First-principles data

Within r2SCAN, Pb$_2$ZrSnO$_6$ (No. 25) is found to have an energy of formation of -2.15 eV per atom.